Calculated properties

Q: What does r2SCAN give for Hf2TiInB (space group P4/mmm)?
A: The magnitude of m_s(Ti) with SOC is 0.50 μB.

Task: estimate the r2SCAN result for MoGeAs (space group C2/m).
Answer: stiffness coefficient c11 352 GPa, stiffness coefficient c12 77.9 GPa, stiffness coefficient c13 73.3 GPa, stiffness coefficient c22 233 GPa, stiffness coefficient c23 103 GPa and stiffness coefficient c33 273 GPa

Q: What does HSE06 give for monoclinic NdTm3S6 (space group P2_1/m) (remark: 4f levels left out)?
A: The computed energy gap is 1.8 eV.

Task: estimate the r2SCAN+rVV10 result for monoclinic C4H4Br2CuN8O6 (space group P2_1/c).
Answer: stiffness coefficient c11 120 GPa, stiffness coefficient c12 46.5 GPa, stiffness coefficient c13 15.7 GPa, stiffness coefficient c22 46.0 GPa, stiffness coefficient c23 14.5 GPa and stiffness coefficient c33 31.4 GPa

Q: What does r2SCAN+rVV10 give for orthorhombic Ag3TcCl8 (space group C222)?
A: The ⟨V_Bader⟩(Ag) is 18.3 Å³, the ⟨V_Bader⟩(Tc) is 12.3 Å³ and the ⟨V_Bader⟩(Cl) is 27.5 Å³.

Q: What does r2SCAN+rVV10 give for orthorhombic Tl2CaBr4 (space group Pbam)?
A: The stiffness coefficient c11 is 32.7 GPa, the stiffness coefficient c12 is 18.1 GPa, the stiffness coefficient c13 is 16.7 GPa, the stiffness coefficient c22 is 25.9 GPa, the stiffness coefficient c23 is 14.6 GPa and the stiffness coefficient c33 is 28.0 GPa.

Task: estimate the r2SCAN result for tetragonal Y2Pt5Ga (space group I4mm).
Answer: reflectance (λ = 450 nm) 57 %, reflectance (λ = 550 nm) 60 %, reflectance (λ = 633 nm) 60 % and reflectance (λ = 650 nm) 60 %

Task: estimate the r2SCAN+rVV10 shifted to the HSE06 gap result for orthorhombic Sr3ThS7 (space group Imm2).
Answer: computed onset–gap separation (E_onset − E_gap) 0.88 eV, direct-transition absorption onset at α = 10 × 10⁴ cm⁻¹ 4.14 eV, direct absorption coefficient at 589 nm 0.00 per μm and ideal solar cell efficiency for a 0.5 μm thick absorber with direct absorption only 1.5 %